DFT results

When an O atom (neighbours Ga at 1.85 Å (which has 3 O), Ga at 1.87 Å (5 O), Zn at 1.90 Å (4 O); 2.91 Å from the defect) at interstitial H (charge -1; as H on metal; nearest metals Ga at 1.5 Å, In at 3.0 Å, Ga at 3.2 Å, Ga at 3.4 Å and Ga at 3.5 Å) in low-density non-crystalline InGaZnO4 (mass density 4.75 g/cm³) is calculated with DFT-r2SCAN (remark: such values missed their lab check; a learned potential made the glass; usually not the lowest form at this charge), the ¹⁷O quadrupolar coupling constant C_Q is 6.14 MHz and the quadrupole asymmetry parameter η is 0.22.

When an O atom (bonded to 1 In, 1 Ga and 1 Zn; 3.31 Å from the defect) at an O vacancy (charge 0; the missing O was bonded to 3 In and 1 Ga; nearest metals Ga at 1.7 Å, In at 2.2 Å, In at 2.5 Å, In at 2.6 Å and Zn at 3.1 Å) in a-InGaZnO (In:Ga:Zn = 1:3:2) is calculated with LAK on r²SCAN geometries (remark: such values missed their lab check; a learned potential made the glass), the ¹⁷O quadrupolar coupling constant C_Q is 5.33 MHz.

We ran HSE06 on r²SCAN geometries on an O atom (bonded to 2 In, 1 Ga and 1 Zn; 3.28 Å from the defect) at interstitial H (charge -1; as H on metal; nearest metals Zn at 1.7 Å, In at 1.9 Å, Zn at 3.2 Å, Ga at 3.3 Å and Ga at 3.3 Å) in amorphous In-Ga-Zn oxide (In:Ga:Zn = 1:1:2) (remark: such values missed their lab check; a learned potential made the glass; usually not the lowest form at this charge) and found that its ¹⁷O quadrupolar coupling constant C_Q is -3.35 MHz.